Task: estimate the GGA-PBEsol result for the band of the torsion of OH bonded to Si (one mode per cell) at the reacting site after the step O-H* + HfCp2Cl2 → O-Hf(C5H5)2Cl* + HCl on α-cristobalite SiO2(101) with 4.9 single silanols per nm² (1.6 nm² cell) (remark: not checked against measurements; the product may have lower forms; less sure, as it couples to atoms that were held).
Answer: infrared intensity (per cell, field normal to the surface) 2.6 km/mol

Q: What does GGA-PBEsol give for the band of the bend of BH bonded to B and Si (the higher in wavenumber of 2 such; one mode per cell) at the reacting site after the step Si-H* + B2H6 → Si-B2H5* + H2 on H–Si(100)(2×1) with one Si–H bond per dimer atom (A_cell = 1.2 nm²) (remark: not checked against measurements; the product may have lower forms; rough, from few k-points)?
A: The infrared intensity (per cell, summed over both in-plane directions) is 69 km/mol.

Q: What does rev-vdW-DF2 give for the band of the symmetric N-H stretch of weakly hydrogen-bonded NH2 bonded to Si (one mode per cell) at the reacting site after the step N-H* + SiMe3(NMe2) → N-SiMe3* + HNMe2 on a-Si3N4 with 4.3 NH2 sites/nm² and 4.3 NH sites/nm² (A_cell = 1.2 nm²) (remark: not checked against measurements; one small patch, and a learned potential made the glass; the product may have lower forms)?
A: The infrared intensity (per cell, field normal to the surface) is 3.3 km/mol.